Simulation summary

When GaSe2 (P-1, No. 2) is calculated with r2SCAN+D3(BJ), the conduction-band effective mass is 0.30 m0.
When a (110)-oriented slab of RuNi2Cu2Al5 (about 8 Å thick (on the ordered crystal's own axes), with Ti for the outermost Al) is calculated with DFT (r2SCAN), the calculated Eg is 0.00 eV.